First-principles data

## Ga3AlPAs3 (Cm)
PBE results
lattice constant a: 13.33 Å
lattice constant b: 4.022 Å
lattice constant c: 6.961 Å
β of the conventional cell: 100.1 °

## InAlN2 (P3m1)
PBEsol results
lattice constant a: 3.314 Å
lattice constant c: 16.24 Å